{"formula": "gas-phase ligand exchange Ru(MeCp)2 + AlCl3 → Ru(MeCp)Cl + Al(MeCp)Cl2", "xc": "ωB97X-D3(BJ)", "length of the reacting Ru–C bond in the first reactant [Å]": 2.16, "MBO of the reacting Ru–C bond in reactant 1": 2.42, "Hirshfeld atomic charge on ruthenium in reactant 1 [e]": 0.30, "reacting Al-Cl bond distance in reactant 2 [Å]": 2.07, "Mayer's bond order for the reacting aluminum-chlorine bond in the second-listed reactant": 1.27, "charge on the aluminum centre in the second reactant by Hirshfeld partitioning [e]": 0.54}
{"formula": "vapor-phase conversion of RuCl₄ and Zn(C₂H₅)₂ into Ru(C₂H₅)Cl₃ and Zn(C₂H₅)Cl by exchange of ligands", "xc": "ωB97X-D3(BJ)", "remark": "a ground state's spin is unsure", "r(Ru–C) for the bond formed in the first product [Å]": 1.98, "Ru–C Mayer bond order in the first product (new bond)": 1.07, "first product's Hirshfeld charge on ruthenium [e]": 0.50}
{"formula": "reactant complex of the gas-phase ligand exchange Ru(CH2CHCH2)2(cod) + Al(CH3)3 → Ru(CH2CHCH2)(CH3)(cod) + Al(CH2CHCH2)(CH3)2", "case": "singlet; cod: 1,5-cyclooctadiene", "xc": "ωB97X-D3(BJ)", "r_Ru–C (bond cleaved in the reaction) [Å]": 2.16, "Ru-C Mayer bond order (bond broken by the reaction)": 1.76, "r_Al–C (bond cleaved in the reaction) [Å]": 1.97, "Al-C Mayer bond order (bond broken by the reaction)": 1.05, "Ru–C distance (bond formed in the reaction) [Å]": 4.89, "Mayer bond order of the new Ru–C bond made by the reaction": 0.00}
{"formula": "gas-phase ligand exchange Ru(CH3)Cp(CO)2 + AlCl3 → RuCpCl(CO)2 + Al(CH3)Cl2", "xc": "ωB97X-D3(BJ)", "length of the reacting Ru–C bond in the first reactant [Å]": 2.12, "MBO of the reacting Ru–C bond in reactant 1": 0.94, "Hirshfeld atomic charge on ruthenium in reactant 1 [e]": 0.33, "reacting Al-Cl bond distance in reactant 2 [Å]": 2.07, "Mayer's bond order for the reacting aluminum-chlorine bond in the second-listed reactant": 1.27, "charge on the aluminum centre in the second reactant by Hirshfeld partitioning [e]": 0.54}